We ran DD-RSH-CAM on POFCl2 (P2_1/c) and found that its calculated E_gap is 10.03 eV.

When HgGeF6 (R-3) is calculated with r²SCANh+SOC, the calculated E_gap is 4.37 eV.

We ran HSE06 on RbKInF5 (Pmmm) and found that its calculated E_gap is 6.83 eV.

When BaAs (P-6m2) is calculated with LDA (remark: doubtful: the gap is so narrow that the bands may be crossed or inverted), the calculated E_gap is 0.12 eV.

When CuAg (P6/mmm) is calculated with HSE06, the calculated E_gap is 0.00 eV.

When TaScCa2O6 (Fm-3m) is calculated with DSH, the calculated E_gap is 6.10 eV.

When Zn2Pt6V3Nb (I4mm) is calculated with r2SCAN, the calculated E_gap is 0.00 eV.

When ScBaP (P4/nmm) is calculated with HSE06, the calculated E_gap is 0.00 eV.

We ran HISS on ordered AlP0.5Sb0.5 (Pmc2_1) (uniaxial strain ε = +2.4% along [001]) and found that its calculated E_gap is 1.76 eV.

When ZnBa2Te2F2 (P-4m2) is calculated with HISS, the calculated E_gap is 2.70 eV.

We ran HISS on Heusler SnNi2Sc and found that its calculated E_gap is 0.00 eV.

When Mg2ZnSSe2 (P3m1) is calculated with HSE06, the calculated E_gap is 3.08 eV.

When ordered In0.2Al0.8Sb0.2As0.8 (R3m) (-0.5% (11-20) biaxial strain) is calculated with r²SCAN+rVV10, the calculated E_gap is 1.06 eV.

When ordered AlP0.8As0.2 (I-4m2) is calculated with B1WC, the calculated E_gap is 2.24 eV.

When HfZr3CN3 (P3m1) is calculated with r²SCAN+SOC, the calculated E_gap is 0.00 eV.

We ran evGW@r²SCAN on Sb2SSeTe (P2_1/m) (+3% (010) biaxial strain) and found that its calculated E_gap is 0.72 eV.

When Ti2Si3C5 (Imm2) is calculated with HSE06, the calculated E_gap is 1.60 eV.

We ran HISS on magnesium metasilicate post-perovskite (under +3.38% shear between [010] and [100]) and found that its calculated E_gap is 8.62 eV. In the lab, unstrained MgSiO3 (enstatite, Pbca) shows a band gap of 8.8 eV (300 K, normal-incidence specular reflectance).

We ran HSE06 on AlPtCaLa (R3m) and found that its calculated E_gap is 0.00 eV.

We ran LDA on Pb2CdSnTe4 (R-3m) and found that its calculated E_gap is 0.15 eV.

When ZnIr2Ge (P4/mmm) is calculated with r2SCAN, the calculated E_gap is 0.00 eV.

We ran r²SCAN0 on zirconium germanate (Cmmm) (at p = 6 GPa) and found that its calculated E_gap is 4.39 eV.

We ran DD-RSH-CAM+SOC on Pb2TlRbCl6 (R3) and found that its calculated E_gap is 3.50 eV.

We ran HISS on Ru6WNbSi4 (I4/mmm) (uniaxial strain ε = -1% along [001]) and found that its calculated E_gap is 0.00 eV.